Simulation summary

the KBr(100) [Fm3̄m]/HfO₂(111̄) [P2₁/c] heterojunction was studied in r²SCAN+rVV10 with HSE06 band edges, where its valence band step from the substrate to the film equals 0.638 eV and its conduction band step from the substrate to the film equals 0.489 eV.

the BaF₂(111) [Fm3̄m]/YTaO₄(010) [P2/c] heterojunction was studied in r²SCAN+rVV10 with HSE06 band edges, where its valence band step from the substrate to the film equals -1.61 eV and its conduction band step from the substrate to the film equals 1.59 eV.

the MgAl₂O₄(100) [Fd3̄m]/CsPbBr₃(010) [Pnma] heterojunction was studied in r²SCAN+rVV10 with HSE06 band edges, where its valence band step from the substrate to the film equals -3.86 eV and its conduction band step from the substrate to the film equals 1.75 eV.

Within r²SCAN+rVV10 with HSE06 band edges, the WO₃(001) [P4/nmm]/SnO(001) [P4/nmm] heterojunction is found to have a valence band step from the substrate to the film of -2.00 eV and a conduction band step from the substrate to the film of -0.579 eV.

Fm-3m CeO2(111) on F-43m GaP(111)A, fit 3 was studied in r²SCAN+rVV10 with HSE06 band edges, where its valence band step from the substrate to the film equals -2.43 eV and its conduction band step from the substrate to the film equals -1.16 eV.

the Li₂Te(111) [Fm3̄m]/Mg₂Ge(111) [Fm3̄m] heterojunction was studied in r²SCAN+rVV10 with HSE06 band edges, where its valence band step from the substrate to the film equals -1.84 eV and its conduction band step from the substrate to the film equals 0.660 eV.

Within r²SCAN+rVV10 with HSE06 band edges, P-3m1 MgI2(0001) on P63/mmc K3P(0001) is found to have a valence band step from the substrate to the film of -3.68 eV and a conduction band step from the substrate to the film of -0.413 eV.

Within r²SCAN+rVV10 with HSE06 band edges, the CdS(101̄0) [P6₃mc]/CdBr₂(0001) [P6₃mc] [4H polytype] heterojunction is found to have a valence band step from the substrate to the film of 1.59 eV and a conduction band step from the substrate to the film of -0.102 eV.

Within r²SCAN+rVV10 with HSE06 band edges, the MgO(100) [Fm3̄m]/Bi₂Al₄O₉(010) [Pbam] heterojunction is found to have a valence band step from the substrate to the film of 0.563 eV and a conduction band step from the substrate to the film of 3.40 eV.

Within r²SCAN+rVV10 with HSE06 band edges, the MnF₂(100) [P4₂/mnm]/SiGe(110) [F4̄3m] heterojunction is found to have a valence band step from the substrate to the film of -2.80 eV and a conduction band step from the substrate to the film of 1.01 eV.

the ZnTe(110) [F4̄3m]/As₂Te₃(001) [C2/m] heterojunction, lattice match 2 was studied in r²SCAN+rVV10 with HSE06 band edges, where its valence band step from the substrate to the film equals -0.551 eV and its conduction band step from the substrate to the film equals 0.818 eV.

Within r²SCAN+rVV10 with HSE06 band edges, Fm-3m Na2O(111) on Fm-3m Li2S(111) is found to have a valence band step from the substrate to the film of 0.00617 eV and a conduction band step from the substrate to the film of -0.727 eV.

Pm-3m SrTiO3(100) on P42/nmc HfO2(001) was studied in r²SCAN+rVV10 with HSE06 band edges, where its valence band step from the substrate to the film equals 1.03 eV and its conduction band step from the substrate to the film equals -1.94 eV.

the ZnS(110) [F4̄3m]/SrNb₂O₆(010) [P2₁/c] heterojunction was studied in r²SCAN+rVV10 with HSE06 band edges, where its valence band step from the substrate to the film equals 1.86 eV and its conduction band step from the substrate to the film equals 0.749 eV.

the CsICl₂(0001) [R3̄m]/MoTe₂(0001) [P6₃/mmc] heterojunction, lattice match 2 was studied in r²SCAN+rVV10 with HSE06 band edges, where its valence band step from the substrate to the film equals -1.33 eV and its conduction band step from the substrate to the film equals 0.672 eV.

the MgBr₂(0001) [P3̄m1]/RbLuS₂(0001) [R3̄m] heterojunction was studied in r²SCAN+rVV10 with HSE06 band edges, where its valence band step from the substrate to the film equals -5.29 eV and its conduction band step from the substrate to the film equals -3.07 eV.

Within r²SCAN+rVV10 with HSE06 band edges, the AlSb(110) [F4̄3m]/Zn₃Mo₂O₉(001) [P2₁/m] heterojunction is found to have a valence band step from the substrate to the film of 3.05 eV and a conduction band step from the substrate to the film of 0.204 eV.

Within r²SCAN+rVV10 with HSE06 band edges, the BeAl₂O₄(100) [Pnma]/SrBi₂Ta₂O₉(110) [Cmc2₁] heterojunction is found to have a valence band step from the substrate to the film of 0.231 eV and a conduction band step from the substrate to the film of 4.90 eV.

Fm-3m Ar(100) on Cmc21 SrBi2Ta2O9(100) was studied in r²SCAN+rVV10 with HSE06 band edges, where its valence band step from the substrate to the film equals -2.63 eV and its conduction band step from the substrate to the film equals 4.05 eV.

Fm-3m SrF2(110) on Pnma PbBi2S4(001), fit 2 was studied in r²SCAN+rVV10 with HSE06 band edges, where its valence band step from the substrate to the film equals -3.77 eV and its conduction band step from the substrate to the film equals 4.02 eV.

Within r²SCAN+rVV10 with HSE06 band edges, the CaF₂(110) [Fm3̄m]/LaTaO₄(001) [P2₁/c] heterojunction, lattice match 2 is found to have a valence band step from the substrate to the film of -2.76 eV and a conduction band step from the substrate to the film of 1.73 eV.

Within r²SCAN+rVV10 with HSE06 band edges, the Ca₂Si(001) [Pnma]/Ca₂Ge(001) [Pnma] heterojunction is found to have a valence band step from the substrate to the film of -0.110 eV and a conduction band step from the substrate to the film of -0.128 eV.

the Bi₂Se₃(0001) [R3̄m]/Ag₃AsSe₃(112̄0) [R3c] heterojunction was studied in r²SCAN+rVV10 with HSE06 band edges, where its valence band step from the substrate to the film equals -1.11 eV and its conduction band step from the substrate to the film equals -2.23 eV.

Fm-3m RbF(100) on Pmna PdP2O6(210) was studied in r²SCAN+rVV10 with HSE06 band edges, where its valence band step from the substrate to the film equals -1.62 eV and its conduction band step from the substrate to the film equals 2.17 eV.